Simulation summary

| Compound | Space group | Case | Functional | Remark | Surface energy [J m-2] |
|---|---|---|---|---|---|
| hexagonal As1 Sr1(10-10) | P-62m, hexagonal | slab thickness = 21.4 Å | PBE | doubtful: it includes the strain energy of another functional's geometry | 0.9 |
| rhombohedral ordered Ga0.6Al0.4P(11-20) | R3m, rhombohedral | slab thickness = 7.7 Å | PET-OMAD-S+D3(BJ) (machine-learned potential) | - | 1.2 |
| monoclinic Ge2 Si2 Ti1 Zr1(1 0 0) | C2, monoclinic | slab thickness = 8.7 Å | r2SCAN | - | 1.5 |
| tetragonal Fe2 Ni1 Ru1(1 1 0) | P4/mmm, tetragonal | slab thickness = 8.4 Å | LDA | doubtful: it includes the strain energy of another functional's geometry | 2.6 |
| galena (PbS) | Fm-3m, cubic | (0 0 1) surface, slab thickness = 11.8 Å | WC | doubtful: it includes the strain energy of another functional's geometry | 0.3 |
| BeCo | Pm-3m | (110) surface, 3.6 Å film | rSCAN | doubtful: it includes the strain energy of another functional's geometry | 2.5 |
| chalcopyrite ZnGeP2(1 1 0) | I-42d, tetragonal | slab thickness = 3.8 Å | MACE-MPA-0 (machine-learned potential) | - | 0.6 |
| tetragonal GeS2 | I-42d | (110) surface, 9.8 Å film | PBEsol | - | 0.6 |
| rhombohedral C1 Si3(11-20) | R3m, rhombohedral | slab thickness = 5.1 Å | PBE | - | 1.0 |
| rhombohedral Li1 O2 V1(11-20) | R-3m, rhombohedral | slab thickness = 6.9 Å | r2SCAN | doubtful: it includes the strain energy of another functional's geometry | 1.6 |
| orthorhombic C1 N1 Nb2(1 0 0) | Imm2, orthorhombic | slab thickness = 8.9 Å | r2SCAN | - | 2.8 |
| cubic Pd1 Si1(0 0 1) | P213, cubic | slab thickness = 9.7 Å | MACE-MPA-0 (machine-learned potential) | - | 0.7 |